First-principles data

1. Al(N(CH3)2)3 adsorbed on Al-terminated RuAl(100) precovered with 1.9 tmm per nm², 1.61 nm² cell, tmm: trimethylenemethane: rev-vdW-DF2 shortest bond from adsorbate Al to surface Ru 2.66 Å, shortest bond from adsorbate Al to surface Al 2.69 Å, shortest bond from adsorbate N to surface Al 2.00 Å, longest Al-N bond length within the adsorbate 2.01 Å, longest C-N bond length within the adsorbate 1.48 Å